First-principles data

compound & symmetry & system & theory & remark & surface energy [J/m2] \\
\hline
LaNi$_2$GeN (100) & Cmcm & thickness t = 5.5 Å & HSE06 & doubtful: it includes the strain energy of another functional's geometry & 1.70 \\
Cd$_3$Se$_2$Te (010) & Imm2 & thickness t = 19.8 Å & LDA & doubtful: it includes the strain energy of another functional's geometry & 0.49 \\
RbAu$_2$PSe$_4$ (010) & I222 & thickness t = 12.0 Å & HISS & doubtful: it includes the strain energy of another functional's geometry & 0.08 \\
Cs$_2$TcF$_6$ (11$\bar{2}$0) & P$\bar{3}$m1 & thickness t = 12.4 Å & r²SCAN+SOC & doubtful: it includes the strain energy of another functional's geometry & 0.31 \\
HfPt$_3$Pd$_4$ (010) & Immm & thickness t = 6.0 Å & r²SCAN+SOC & doubtful: it includes the strain energy of another functional's geometry & 2.09 \\
MgAl$_2$GeO$_6$ (010) & C2/c & thickness t = 10.2 Å & HISS & doubtful: it includes the strain energy of another functional's geometry & 1.61 \\
Sc$_2$Mn$_2$Ga$_2$C (100) & C2/m & thickness t = 8.7 Å & r2SCAN & doubtful: the reference from which the result counts may be unsound & 1.39 \\
Ba$_5$Zn$_4$Ga (110) & P4/mmm & thickness t = 5.6 Å & PBEsol & - & 0.49 \\
Ta$_2$W$_2$Mo (10$\bar{1}$1) & R$\bar{3}$m & thickness t = 11.3 Å & PBEsol & - & 3.79 \\
FeCo$_2$Ni$_2$ (110) & I4mm & thickness t = 5.2 Å & HSE06 & doubtful: it includes the strain energy of another functional's geometry & 1.66 \\
YHf$_4$Ru$_5$ (101) & P4/mmm & thickness t = 12.7 Å & r2SCAN & - & 2.68 \\
Ba$_2$PtSi (11$\bar{2}$0) & R3m & thickness t = 6.5 Å & PBEsol & - & 0.61 \\
Zr$_{10}$Ga$_6$N (11$\bar{2}$0) & P$\bar{3}$1m & thickness t = 8.1 Å & MACE-MPA-0 (machine-learned potential) & - & 1.68 \\
NbPtSi & Pnma & (010) surface, 3.8 Å film & BEEF-vdW & doubtful: it includes the strain energy of another functional's geometry & 2.26 \\
PtPdCu2 & Fm-3m & (110) surface, 8.4 Å film & PET-OMat-S (machine-learned potential) & - & 1.50 \\
VRu$_2$Zn (110) & Fm$\bar{3}$m & thickness t = 8.4 Å & SOGGA & doubtful: it includes the strain energy of another functional's geometry & 2.65 \\
HgZnS$_2$ (11$\bar{2}$0) & R3m & thickness t = 7.9 Å & PBEsol & - & 0.28 \\
TaRuRhGa & I-4m2 & (100) surface, 4.1 Å film & TM & doubtful: it includes the strain energy of another functional's geometry & 2.73 \\
Pt2Ni3Al5 & P4/mmm & (110) surface, 8.3 Å film & optPBE-vdW & doubtful: it includes the strain energy of another functional's geometry & 1.30 \\
In$_4$GaP$_4$As (100) & I$\bar{4}$m2 & thickness t = 6.2 Å & HSE06 & doubtful: it includes the strain energy of another functional's geometry & 0.71 \\
LaRh4Sn6 & I-42m & (001) surface, 9.6 Å film & BLYP & doubtful: it includes the strain energy of another functional's geometry & 0.50 \\
CaNiIn4 & Cmcm & (110) surface, 12.7 Å film & HISS & doubtful: it includes the strain energy of another functional's geometry & 0.91 \\
Cd$_4$HgS$_5$ (100) & Imm2 & thickness t = 8.3 Å & Stillinger-Weber (force field) & - & 0.87 \\
Ba$_2$SrCa (110) & P4mm & thickness t = 6.8 Å & HISS+SOC & doubtful: it includes the strain energy of another functional's geometry & 0.35 \\
CrMn$_2$Si (110) & Fm$\bar{3}$m & thickness t = 7.8 Å & SevenNet-l3i5 (machine-learned potential) & - & 2.22 \\
In$_3$Ga$_2$As$_2$Sb$_3$ (100) & I$\bar{4}$m2 & thickness t = 6.6 Å & SOGGA & doubtful: it includes the strain energy of another functional's geometry & 0.55 \\
Ba2Se3 & P-1 & (010) surface, 19.6 Å film & HSE06 & - & 0.39 \\
TiRu2Ni3Al4 & P4mm & (110) surface, 6.3 Å film & HSE06 & doubtful: it includes the strain energy of another functional's geometry & 2.08 \\
Mg$_2$Y (001) & I4$_1$/amd & thickness t = 20.6 Å & PBEsol & - & 0.97 \\
LaSe$_2$ (100) & Immm & thickness t = 8.6 Å & SCAN & doubtful: it includes the strain energy of another functional's geometry & 0.67 \\
Sc3O & R-3c & (10-10) surface, 8.1 Å film & HSE06 & doubtful: it includes the strain energy of another functional's geometry & 1.19 \\
CsCl-type LuCd & Pm-3m & (110) surface, 15.3 Å film & PBEsol & - & 1.20 \\